Calculated properties

AlSb (aluminum antimonide) in No. 216, Al primary knock-on atom (PKA), primary knock-on atom with 4 bonds to Sb, initial kinetic energy 9.95 eV, directed along [-1 1 0.2], 43° from head-on with a bonded neighbor, aimed 0.6 Å wide of the Al atom 4.3 Å ahead, one 144-atom simulation at 0 K
functional: r²SCAN molecular dynamics
potential energy relative to the perfect crystal at 3.98 fs: 0.42 eV
potential energy relative to the perfect crystal at 5.35 fs: 0.73 eV
potential energy relative to the perfect crystal at 8.15 fs: 1.58 eV
potential energy relative to the perfect crystal at 11.1 fs: 2.57 eV
potential energy relative to the perfect crystal at 15.92 fs: 3.53 eV
potential energy relative to the perfect crystal at 24.42 fs: 2.98 eV

GaN (gallium(III) nitride) in No. 186, Ga primary knock-on atom (PKA), wz structure, 4 N nearest neighbours, 192 atoms at 0 K, kick direction [-0.7 1 -0.3 0.12], angular offset 50° from a neighbour bond, impact parameter 0.8 Å relative to the Ga atom 3.1 Å along the path, one simulation with 35.7 eV kinetic energy given to the PKA
functional: r²SCAN molecular dynamics
potential energy relative to the perfect crystal at 5.66 fs: 2.18 eV
potential energy relative to the perfect crystal at 7.95 fs: 3.62 eV
potential energy relative to the perfect crystal at 11.46 fs: 5.59 eV
potential energy relative to the perfect crystal at 17.65 fs: 11.23 eV
potential energy relative to the perfect crystal at 26.18 fs: 15.79 eV
potential energy relative to the perfect crystal at 38.89 fs: 15.80 eV

Sb₂Te₃ (antimony tritelluride), Te primary knock-on atom (PKA), tetradymite, 6 × Sb coordination, 140-atom box at 0 K, r2SCAN+rVV10 equilibrium lattice, recoil about 3° off [10-10] and 36° off a bond, impact parameter 1.9 Å to the Sb atom 2.6 Å downstream, one 10.9 eV trajectory
functional: PBEsol on r²SCAN geometries
remark: not checked against measurements
trajectory's peak potential energy above that of the defect-free crystal: 7.30 eV

BN (boron nitride), N primary knock-on atom (PKA), h-BN structure, bonded to 3 B, 192-atom cell, 0 K, r2SCAN+rVV10 lattice parameters, PKA direction [0 -1 1 0.32] in four-index notation, 63° off-bond, 1.2 Å impact parameter on the B atom 2.6 Å ahead, individual trajectory, recoil energy 24.8 eV
functional: HSE06 on r²SCAN geometries
remark: not checked against measurements
trajectory's peak potential energy above that of the defect-free crystal: 20.55 eV

GaSb (gallium antimonide) in No. 216, Sb primary knock-on atom (PKA), 144-atom simulation box at 0 K, one trajectory at recoil energy 15.7 eV, 4 bonded Ga neighbours, knock-on along [0.17 -1 0.01] at 48° to the direction towards one of them, Ga atom 4.8 Å forward along the recoil axis and 1.8 Å off it
functional: PBEsol on r²SCAN geometries
remark: not checked against measurements
trajectory's peak potential energy above that of the defect-free crystal: 11.01 eV

InGaAs₂, As primary knock-on atom (PKA), CuAu-ordered zinc blende structure, bonded to 2 Ga and 2 In, 144-atom cell at 0 K, kicked along [1 -0.15 -0.7], 42° from pointing at a bonded neighbour, on a line that passes 1.1 Å from the As atom 4.2 Å ahead, one trajectory after a recoil of 15.7 eV
functional: RPBE on r²SCAN geometries
remark: not checked against measurements
trajectory's peak potential energy above that of the defect-free crystal: 11.08 eV

WSe₂ (tungsten diselenide), W primary knock-on atom (PKA), 2H, 6-fold Se-coordinated, 150 atoms at 0 K, r2SCAN+rVV10 cell, knock-on direction ~3° off [-1010], 38° off a bond direction, 1.6 Å miss distance to the W atom 2.9 Å downstream, E_PKA = 42.8 eV, one trajectory
functional: r²SCAN molecular dynamics
potential energy relative to the perfect crystal at 1060.85 fs: 18.14 eV
potential energy relative to the perfect crystal at 1585.16 fs: 15.58 eV

AlF₃ (aluminum trifluoride), Al primary knock-on atom (PKA), α-AlF₃, 6 F neighbours, 176-atom supercell at 0 K, PKA direction [1 -0.81 -0.19 0.09], 38° from the closest bond direction, impact parameter 1.0 Å with the F atom 3.4 Å ahead, single trajectory at E_PKA = 42.8 eV
functional: r²SCAN molecular dynamics
potential energy relative to the perfect crystal at 36.14 fs: 21.83 eV
potential energy relative to the perfect crystal at 55.73 fs: 25.77 eV
potential energy relative to the perfect crystal at 82.18 fs: 28.62 eV
potential energy relative to the perfect crystal at 120.06 fs: 26.55 eV
potential energy relative to the perfect crystal at 182.13 fs: 20.05 eV
potential energy relative to the perfect crystal at 269.69 fs: 18.05 eV